DFT results

| crystal | space group | system | method | remark | result |
|---|---|---|---|---|---|
| HfO2 | Pca21 | Al on Hf's site next to interstitial H, charge +1, spin 1/2, about C1 symmetry, nucleus: O with 2 Hf at 2.04 to 2.13 Å and 1 O at 2.29 Å, with the most spin | HSE06 | a lower, rearranged state exists; the electron may be partly the host's own | isotropic ¹⁷O hyperfine coupling a -44.3 MHz; axial ¹⁷O hyperfine coupling b (A∥ = a + 2b) -99.3 MHz; quadrupole coupling eQVzz/h of ¹⁷O -10.7 MHz; field-gradient asymmetry η 0.27; net spin on the atom (in its Voronoi cell) 0.629 electrons; net s spin on the atom (in its PAW sphere) 0.010 electrons |
| α-alumina | - | Mg at the Al position neighboring Ge at the Al position, charge -1, spin 1/2, about C3 symmetry, nucleus: O with 3 Al at 1.82 to 1.94 Å and 1 Ge at 2.04 Å, 2.04 Å from the atom with the most spin, mean of 3 alike | PBEsol on HSE06 geometries | this charge is never the stable one | isotropic ¹⁷O hyperfine coupling a -119 MHz; axial ¹⁷O hyperfine coupling b (A∥ = a + 2b) -18.3 MHz; quadrupole coupling eQVzz/h of ¹⁷O 2.29 MHz; net spin on the atom (in its Voronoi cell) 0.118 electrons |